First-principles data

Calculations on the (100) surface of GdMg2 (Fd-3m) (ending in half a plane of Mg over Gd) with r²SCAN yield a work function of 3.39 eV.
Calculations on the (111) facet of geversite (platinum diantimonide) (3 Sb termination above Sb) with r²SCAN yield a work function of 4.59 eV.
With r²SCAN, we obtain for MgB9N(01-12) (#166) (4 B termination above 2 B) a work function of 5.65 eV.
Calculations on WMoFeB2(011) (#44) (half a plane of Fe termination above WB) with r²SCAN yield a work function of 4.16 eV.
With r²SCAN, we obtain for SrPtZn(100) (#62) (Sr termination above Zn) a work function of 2.27 eV.
With r²SCAN, we obtain for Ni2GaO4(110) (#227) (NiO2 termination above NiGaO2) a work function of 6.08 eV.
With r²SCAN, we obtain for the (103) surface of YFe2B2 (I4/mmm) (ending in Fe over B) a work function of 3.25 eV.
Calculations on the (010) surface of Fe7Al12 (P-1) (ending in Al over Fe, Al, Al and Fe) with r²SCAN yield a work function of 4.41 eV.
With r²SCAN, we obtain for In5Bi(0001) (#155) (3 In termination above In) a work function of 3.84 eV.
Calculations on Pt4Si(001) (#129) (2 Pt termination above Si) with r²SCAN yield a work function of 5.50 eV.
Calculations on SmAu3Al7(0001) (#167) (half a plane of Sm termination above 3 Al) with r²SCAN yield a work function of 3.91 eV.
Experimentally, WN (phase not stated) has a work function of 5 eV. Calculations on the (20-1) facet of tungsten mononitride (WN) (#8) (W termination above W and N) with r²SCAN yield a work function of 4.92 eV.